Simulation summary

α-cristobalite SiO2(101) with 4.9 single silanols per nm², band of the Si-O stretch of OH bonded to Si (one mode per cell) at the reacting site after the step O-HfCl(OH)2* + H2O → O-Hf(OH)3* + HCl (earlier: HfCl4 binds at O-H and loses Cl as HCl, then H2O replaces the grafted group's Cl with OH, releasing HCl (twice)), 1.6 nm² cell
functional: r²SCAN+rVV10
remark: not checked against measurements; the product may have lower forms
absolute IR intensity A per cell (E-field perpendicular to the surface): 58 km/mol

Si(100)-(2×1), with one H on each dimer atom, band of the symmetric C-H stretch of CH3 bonded to O (2 modes per cell) at the reacting site after the step Si-H* + SiPh(OMe)3 → Si-SiPh(OMe)2* + MeOH, 1.2 nm² cell
functional: PBEsol
remark: not checked against measurements; the product may have lower forms; rough, from few k-points
I$_{IR}$ per cell (in-plane, x + y): 150 km/mol

β-Si3N4(0001) with 6.0 NH2 and 6.0 NH per nm², band of the N-H stretch of weakly hydrogen-bonded NH bonded to Hf and Si (one mode per cell) at the reacting site after the step N-Hf(NH2)(NMe2)2* + NH3 → N-Hf(NH2)2(NMe2)* + HNMe2 (earlier: Hf(NMe2)4 binds at N-H and loses NMe2 as HNMe2, then NH3 replaces the grafted group's NMe2 with NH2, releasing HNMe2), 1.5 nm² cell
functional: PBEsol
remark: not checked against measurements; another conformer than in r2SCAN+rVV10; the product may have lower forms; rough, from few k-points
I$_{IR}$ per cell (in-plane, x + y): 90 km/mol

a-InGaZnO$_{4}$ (6.9 OH/nm²), band of the C-C stretch of CH3 bonded to C (mixed with the rock of CH3 bonded to C; skeletal bend at C bonded to three C and N; the highest in wavenumber of 4 such; 2 modes per cell) at the reacting site before the step O-SiH2(NHtBu)* + H2O → O-SiH2(OH)* + tBuNH2 (earlier: SiH2(NHtBu)2 binds at O-H and loses NHtBu as tBuNH2), 1.2 nm² per periodic cell
functional: PBEsol
remark: not checked against measurements; one small patch, and a learned potential made the glass
absolute IR intensity A per cell (E-field perpendicular to the surface): 3.0 km/mol